Computed values

1. orthorhombic Cu$_2$ZnSiSe$_2$Te$_2$ (space group Fmm2), neutral antisite Te on the Si sublattice (Te$_{Si}$), 32-atom cell: PBEsol mean outward shift of the defect site's first shell of neighbours 0.334 Å, largest shift of a host atom 0.532 Å
2. tetragonal V$_7$Cr (space group I4/mmm), (100) facet, 4.2 Å film: HSE06 calculated band gap 0.00 eV
3. ordered Rb0.5K2.5As (11-20) (space group P3m1), 14.4 Å thick film: mBEEF (remark: doubtful: it includes the strain energy of another functional's geometry) surface energy 0.27 J/m2
4. orthorhombic HfMoO$_4$ (space group Cmmm), (100) facet, 13.4 Å film: HSE06 (remark: doubtful) calculated band gap 0.49 eV
5. monoclinic Ta$_2$Re$_3$W$_2$ (space group Cm): vdW-DF-cx density of states within about 0.4 eV of the Fermi level 0.610 states/eV per atom
6. tetragonal YMnPt$_6$ (space group P4/mmm), Cu at the Pt position (Cu$_{Pt}$) (next to 4 Mn and 8 Pt), 1 in 24: HSE06 density of states within about 0.4 eV of the Fermi level 0.493 states/eV per atom, spin polarisation near the Fermi level -6.78 %, largest spin moment on one atom 4.411 μB
7. tetragonal V$_2$Pd (space group P4/nmm): HSE06 (remark: doubtful: it includes the strain energy of another functional's geometry) energy of formation -0.26 eV/atom
8. tetragonal V$_5$Ga$_2$Si (space group I4/mcm): r2SCAN+rVV10 energy of formation -0.34 eV/atom